DFT results

PBEsol on HSE06 geometries predicts that Hf replacing Al adjacent to B replacing Al in wurtzite AlN (charge 0, spin 1/2, about C1 symmetry, nucleus: Al with 4 N at 1.89 to 1.90 Å, 5.33 Å from the atom with the most spin) (remark: the isotropic part lacks core polarization) has a ²⁷Al isotropic hyperfine coupling constant of 48.9 MHz and an axial part b of the aluminum-27 hyperfine interaction (A∥ = A_iso + 2b) of 1.59 MHz.

r2SCAN on HSE06 geometries predicts that La on Al's site next to interstitial Cu in alpha-Al2O3 in R-3c (charge +3, spin 1, about C1 symmetry, nucleus: Al with 6 O at 1.80 to 1.98 Å and 1 Cu at 2.27 Å, 2.27 Å from the atom with the most spin) (remark: the isotropic part lacks core polarization) has a ²⁷Al isotropic hyperfine coupling constant of -4.92 MHz and an axial part b of the aluminum-27 hyperfine interaction (A∥ = A_iso + 2b) of 0.66 MHz.